Computed values

Q: What does r2SCAN meta-GGA give for wurtzite-type GaN with scandium substituted on 41.7% of the cation sites ((0001) film at -2% biaxial strain, one quasi-random Ga28Sc20N48 cell, single domain) (remark: not checked against measurements)?
A: The elastic constant C11 is 288 GPa, the elastic constant C12 is 150 GPa, the elastic constant C13 is 131 GPa, the elastic constant C33 is 258 GPa and the elastic constant C44 is 64 GPa.

Q: What does r²SCAN+rVV10 give for pseudomorphic Au on bare WC(0001), ending in W (1 monolayer)?
A: The work function is 5.43 eV, the shortest distance from the first layer to substrate W is 2.82 Å, the Bader charge per atom of the first layer is -0.36 e, the magnitude of the top layer's Hirshfeld spin moment per atom is 0.00 μB and the top layer's d-band centre relative to the Fermi level is -4.05 eV.

Q: What does ωB97X-D3(BJ) give for the gas-phase abstraction Ni(tmeda)Cl2 + H → Ni(CH3N(CH3)CH2CHN(CH3)CH3)Cl2 + H2 (tmeda: tetramethylethylenediamine)?
A: The H-H distance (new bond in the second product) is 0.76 Å and the H-H Mayer bond order (new bond in the second product) is 1.00.

Task: estimate the transition-state theory on r²SCAN+rVV10 result for the reaction Si(nPr)Cl3 → SiC3H7* + Cl* + Cl* + Cl* (Si(nPr)Cl3 = trichloro(propyl)silane) on clean Ru(0001) surface (1.01 nm² cell, gas at 10 Pa) (remark: this method missed its lab check on sticking probabilities; with estimated vibrations).
Answer: log10 of the net rate per site in s⁻¹, ignoring competing reactions (150 °C) 3.8, log10 of the net rate per site in s⁻¹, ignoring competing reactions (250 °C) 3.1, log10 of the net rate per site in s⁻¹, ignoring competing reactions (350 °C) 2.5 and log10 of the net rate per site in s⁻¹, ignoring competing reactions (450 °C) 2.0

Task: estimate the transition-state theory on r²SCAN+rVV10 result for the reaction Hf(OtBu)4 → C16H35HfO4* + H* (by C-H scission; Hf(OtBu)4 = tetrakis(tert-butoxo)hafnium) at a full inhibitor layer of aniline (bound by aniline → C6H6N* + ½ H2; 5.4 per nm²), less one molecule per cell, on clean Cu(111) surface (1.48 nm² cell, gas at 10 Pa) (remark: not checked against measurements; assumes that the H is carried off; with estimated vibrations).
Answer: log10 of the net rate per site in s⁻¹, ignoring competing reactions (150 °C) -29.5, log10 of the net rate per site in s⁻¹, ignoring competing reactions (250 °C) -25.0 and log10 of the net rate per site in s⁻¹, ignoring competing reactions (350 °C) -21.8

Q: What does RPBE//r²SCAN+rVV10 give for the reaction O(surface) + F2(g) → 2 F(surface) + 1/2 O2(g) on reconstructed, F-bearing fluorinated monoclinic HfO2(-111) after substitution of F for O (0.8 O sites per nm², 2 F per site) (1.31 nm² cell) (remark: not checked against measurements; a rebuilt layer, which a real surface needn't reach)?
A: The mean reaction energy (from zero up to this coverage) is -4.11 eV.

Task: estimate the rev-vdW-DF2//r²SCAN+rVV10 result for the reaction SnCl2(g) → SnCl2* (addition to dangling bonds; the Sn atom bridges the two sites) at two bonded surface atoms (bare Si and bare Si) on H-covered Si(110) surface, apart from the reacting sites (1.25 nm² cell) (remark: not checked against measurements; one of the step's bonds has already formed).
Answer: adsorption energy before reaction (negative if bound) -0.96 eV

Q: What does r²SCAN+rVV10 give for an isolated slab with 2 metal-atom layers built from bulk ferroelectric Pca21 Hf0.5Zr0.5O2 in the (111) orientation (polar axis c, Hf and Zr in alternate planes, with 4 × (O replaced by 2 F) on each face per 45 Å² cell) (remark: not checked against measurements; it may have no barrier to the lower form; only metastable)?
A: The spacing between cation layers 1 and 2 (counted from the polarization's positive face) is 3.111 Å.

Q: What does optB88-vdW//rev-vdW-DF2 give for the reaction Rh(CH3CH(CH2)CH3)F* → Rh(CH3CH(CH2)CH3)* + F* on Al/Rh-terminated RhAl(110) (remark: this method puts whole depositions too far uphill)?
A: The reaction energy (each species adsorbed separately) is -0.34 eV.

Q: What does HSE06 + Boltzmann transport with a constant mean free path give for cubic CRh3Y (space group Pm-3m) (r2SCAN structure) (remark: not checked against measurements)?
A: The transverse orbital magnetoresistance Δρ/ρ (averaged over three axes, with field times mean free path at 100 T nm) is 0.83 %, the transverse orbital magnetoresistance Δρ/ρ (averaged over three axes, with field times mean free path at 1000 T nm) is 52 %, the longitudinal orbital magnetoresistance Δρ/ρ (averaged over three axes, with field times mean free path at 100 T nm) is 0.074 % and the longitudinal orbital magnetoresistance Δρ/ρ (averaged over three axes, with field times mean free path at 1000 T nm) is 0.98 %.

Q: What does RPBE//r²SCAN+rVV10 give for the reaction SiMe3(NMe2) → SiMe3* + NMe2* (dissociative adsorption) on bare rutile SnO2(110) (1.29 nm² cell) (remark: not checked against measurements; sensitive to the slab's thickness)?
A: The adsorption energy before reaction (negative if bound) is 0.33 eV.

Task: estimate the HSE06 on r²SCAN+rVV10 geometries result for bilayer WSe2 on monolayer MoSe2 with the stacking sequence AbA/BaB/AbA (sites lettered from the bottom, anions in capitals, strained to a common lattice) (remark: not checked against measurements).
Answer: valence band maximum relative to the vacuum above (at Γ) -5.324 eV, share of the valence band maximum on layer 1 from the bottom 13 %, share of the valence band maximum on layer 2 from the bottom 61 %, share of the valence band maximum on layer 3 from the bottom 26 %, conduction band minimum relative to the vacuum above (at K) -3.781 eV and share of the conduction band minimum on layer 1 from the bottom 100 %